According to DFT (r2SCAN), BaRhPdSb2 (space group P4/nmm, tetragonal) has a nearest neighbours (Rh–Sb) of 2.66 Å, a nearest neighbours (Pd–Sb) of 2.74 Å and a nearest neighbours (Ba–Rh) of 3.57 Å.
According to DFT (r2SCAN), Ni9SnSb2 (space group P4/mmm, tetragonal) has an absorption of a small sphere in water (400 to 700 nm) of 21 μm²/μm³ and an absorption of a small sphere in water (700 to 1350 nm) of 3.0 μm²/μm³.
At the HSE06 + SOC level, HgCd5O6 (space group C2/m, monoclinic) shows a mean electron effective mass of 0.15 m_e.
At the DFT (r2SCAN) level, CeCuOSe (space group P4/nmm, tetragonal) shows a hole mass (in the ab plane) of 10 m_e and a hole mass (along c) of 15 m_e.
At the DFT (r2SCAN) level, GdCrB4 (space group Pbam) shows a states at the Fermi level of 0.052 per eV per atom.
According to DFT (r2SCAN), Mg4Pd7Si6 (space group Im-3m) has an interband ε2 (0.5 eV) of 36, an interband ε2 (0.75 eV) of 32, an interband ε2 (1 eV) of 46, an interband ε2 (1.25 eV) of 54, an interband ε2 (1.5 eV) of 44 and an interband ε2 (2 eV) of 29.
According to r²SCAN shifted to the HSE06 gap, NaPO2F2 (space group P-1, triclinic) has a refractive index at long wavelengths of 1.40, an electronic permittivity of 1.97, a refractive index at 589 nm of 1.41, a birefringence at long wavelengths of 0.049, a birefringence at 589 nm of 0.051 and a Abbe number of 90.
According to DFT (r2SCAN), Hf2AuAl2 (space group C2/m, monoclinic) has a resistivity times mean free path along worst axis of 29.6 ×10⁻¹⁶ Ω m².
At the r²SCAN+rVV10 level, Ba2AgZnN (space group P21/m, monoclinic) shows a hydrostatic bulk modulus of 30.5 GPa.
According to r²SCAN+rVV10, BaLaPd2Sb2 (space group P-3m1, trigonal) has a unscreened plasma energy of free electrons of 3.25 eV, a least unscreened plasma energy over polarisations of 0.49 eV, a lowest plasmon of 11.69 eV, a sunlight absorbed by an opaque piece of 55 %, a daylight through a 10 nm film of 45 % and a width of hyperbolic range of 0.13 eV.
According to DFT (r2SCAN), Th6Mn23 (space group Fm-3m) (remark: metallic, and in good metals electrons carry most of the heat) has a bulk over shear modulus of 1.30, a longitudinal sound speed of 4.07 km/s, a transverse sound speed of 2.51 km/s, a mean sound speed of 2.77 km/s, a Debye temperature of 313 K and a minimum lattice thermal conductivity of 0.73 W/(m K).
According to r²SCAN+U, SnNbMoO6 (space group P42nm, tetragonal) has a formation energy of -2.37 eV/atom.